First-principles data

We ran HISS on interstitial O in amorphous InGaZnO4 (cooled at 3 K/ps) (at a site where it rests at charge 0 as a peroxide ion, with O bonded to Ga at 1.98 Å, In at 2.39 Å, In at 2.48 Å, and O bonded to Zn at 2.09 Å, Zn at 2.12 Å, Ga at 2.13 Å) (remark: a learned potential made the glass; not checked against measurements, and a related check on crystals missed; one site in one model; includes a lasting rearrangement of the glass) and found that its transition level ε(0/2-) measured down from the CBM is 1.19 eV and its transition level ε(0/2-) measured from the VBM is 2.40 eV.